{"formula": "C20H36NiS8", "sg": "P-1", "xc": "DFT-HSE06", "calculated E_g [eV]": 0.70}
{"formula": "Zr2V4Sn3C3", "sg": "C2/c", "xc": "DFT-r2SCAN", "calculated E_g [eV]": 0.00}
{"formula": "YTa6C3S6", "sg": "C2/m", "xc": "DFT-r2SCAN", "calculated E_g [eV]": 0.00}
{"formula": "breathing pyrochlore LiInCr4S8", "xc": "DFT-HSE06", "calculated E_g [eV]": 1.66}
{"formula": "Sr2SnSbAs", "sg": "#11", "xc": "DFT-HSE06", "calculated E_g [eV]": 0.73}
{"formula": "C9H10N2O5", "sg": "P-1", "xc": "DFT-HSE06", "calculated E_g [eV]": 4.58}
{"formula": "Ca2MnAs2", "sg": "Ibam", "xc": "DFT-HSE06", "calculated E_g [eV]": 1.89}
{"formula": "Hf5CuZn4", "sg": "#123", "xc": "DFT-r2SCAN", "calculated E_g [eV]": 0.00}
{"formula": "AgIn3Sn", "sg": "#69", "xc": "DFT-HSE06", "calculated E_g [eV]": 0.00}
{"formula": "Fr2Ag2TiS4", "sg": "P42/mcm", "xc": "r2SCAN+rVV10", "calculated E_g [eV]": 1.80}
{"formula": "SrCuCrTe3", "sg": "#11", "xc": "DFT-HSE06", "calculated E_g [eV]": 0.54}
{"formula": "Pb2GeS4", "sg": "P21/c", "measured": "band gap 2.29 eV (α, monoclinic)", "xc": "r2SCAN+rVV10", "calculated E_g [eV]": 2.18}